r2SCAN meta-GGA predicts that a-GeSiTe (atomic ratio Ge:Si:Te = 5:23:72) (remark: a learned potential made the glass) has a low-frequency dielectric constant of 15.1.

r2SCAN meta-GGA gives a-Nb13.3Ta9.7Hf6.5O70.5 (remark: a learned potential made the glass) a low-frequency dielectric constant of 20.3.

r2SCAN meta-GGA predicts that a-In31.4Al4.3Sn3.5O60.7 (remark: a learned potential made the glass) has a low-frequency dielectric constant of 14.6.

r2SCAN meta-GGA predicts that amorphous Sn76Mg24 oxide (remark: a learned potential made the glass) has a low-frequency dielectric constant of 14.0.